optB88-vdW//rev-vdW-DF2 predicts that the reaction Rh(acac)(cod)* → Rh(cod)* + acac* on Rh(111) precovered with 3.8 NH per nm² (1.57 nm² cell, acac: acetylacetonate, cod: 1,5-cyclooctadiene) (remark: the same calculation in rev-vdW-DF2 missed its lab check on clean surfaces' barriers; DFT didn't follow the whole path) has an E_TS − E_IS, with the adsorbed reactant as initial state of 0.37 eV.
HSE06 predicts that interstitial N next to interstitial N in 4H-SiC in P63mc (4H polytype, charge -1, spin 1/2, about C1 symmetry, nucleus: C with 4 Si at 1.82 to 1.94 Å, 2.36 Å from the atom with the most spin) (remark: this charge is never the stable one) has an A(¹³C) principal value (smallest in magnitude) of 41.9 MHz, a principal ¹³C hyperfine coupling constant of intermediate magnitude of 42.4 MHz, a largest-magnitude principal value of the ¹³C hyperfine tensor of 60.7 MHz and a core-polarization correction to the ¹³C Fermi-contact hyperfine coupling of -5.75 MHz.
r²SCAN+rVV10 gives monoclinic ZrO2 in P21/c symmetry with an Ce fraction of 12.5% on the cation sites, dopants occupying neighbouring cation planes in turn, the planes normal to c of the polar phase (stress-free, Zr28Ce4O64 cell) a minimum pseudocubic lattice parameter of 5.173 Å, a middle pseudocubic lattice parameter of 5.283 Å and a length of the longest pseudocubic cell edge of 5.326 Å.
r²SCAN+rVV10 gives carbon (C) in P63/mmc, no. 194 (graphitic structure, in shear on (0001) along [1-100], other stresses relaxed) (remark: past the peak, where the crystal may have given way) a bond length d of the most stretched C–C pair at a shear strain of 7% of 1.417 Å.
TASK gives carbon in place of silicon close to where SiO2 meets the polar surfaces of the 4H polytype of SiC (0.8 Å into the 4H-SiC from interface 1, the Si face, (0001), of 4H-SiC against SiO2, at a site bonded to 3 C + 1 O) (remark: one site in one model; a metastable level in HSE06; includes a wider rearrangement of the stack; its depth differs with its charge; the same calculation in HSE06 missed its lab check) a +2/+1 CTL referenced to the 4H-SiC VBM of 0.30 eV and a +1/0 CTL referenced to the 4H-SiC VBM of 0.02 eV.
r2SCAN predicts that polar orthorhombic ZrO2 (space group 29) with a cation-site Ti fraction of 6.25% ((001) film at -1% biaxial strain, one quasi-random Zr30Ti2O64 cell) (remark: not checked against measurements) has a calculated E_gap (counting any defect levels) of 3.42 eV.
ωB97M-V//ωB97X-D3(BJ) gives gaseous RhF5 (name: rhodium pentafluoride) (remark: the singlet is spin-contaminated, so the true gap is probably about twice this) a singlet–triplet electronic energy gap (E_S − E_T) of 0.26 eV.
ωB97M-V/SMD//B3LYP-D4 with 12 explicit outer waters plus a DLPNO-CCSD(T) correction found without them predicts that [Ga(H2O)6]³⁺ + C2H3N3 ⇌ [Ga(C2H3N3)(H2O)5]³⁺ + H2O in water (ligand, in any protonation state: 1,2,4-triazole) (remark: the same calculation in ωB97M-V/SMD missed its lab check; the method's mean absolute error on like measurements is 2.3 log units) has a log K for binding at 25 °C of 4.2.